Computed values

SevenNet-l3i5 (machine-learned potential) run on Ga4PAs2Sb (R3m) finished: ΔHf = -0.28 eV atom⁻¹
RPBE run on MoCo (Pm-3m, No. 221) finished: ΔHf = 0.25 eV atom⁻¹
PBEsol run on MgB (P63/mmc) finished: ΔHf = 0.26 eV atom⁻¹
PBE run on Co2NiSi6 (Cmmm) finished: ΔHf = -0.45 eV atom⁻¹
PBE run on VN (P63/mmc), started as P63/mmc finished: ΔHf = -1.12 eV atom⁻¹ [measured: VN (Fm-3m): formation enthalpy -217.5 kJ/mol (298 K)]
PBEsol run on KScRu2O6 (P4/mmm, No. 123) finished: ΔHf = -1.58 eV atom⁻¹
PBE run on fluorite TiO2 (Fm-3m) finished: ΔHf = -2.76 eV atom⁻¹ [measured: TiO2 (rutile, P42/mnm): formation enthalpy -945 kJ/mol (298 K)]
PET-MAD-S 1.6 (machine-learned potential) run on WC-type niobium nitride finished: ΔHf = -1.37 eV atom⁻¹ [measured: NbN (hexagonal): formation enthalpy -56.8 kcal/mol]
SevenNet-0 (machine-learned potential) run on TlBi (Pm-3m) finished: ΔHf = 0.06 eV atom⁻¹
LDA run on Pt2Pd2SiGe3 (Pm, No. 6) finished: ΔHf = -0.53 eV atom⁻¹
PBEsol run on Ta2V3CN4 (Amm2, No. 38) finished: ΔHf = -1.06 eV atom⁻¹
r2SCAN+rVV10 run on SrPbRu2O6 (Pmma, No. 51), Pmma chemical order, 67% hetero-pairs (remark: doubtful: it includes the strain energy of another functional's geometry) finished: ΔHf = -1.64 eV atom⁻¹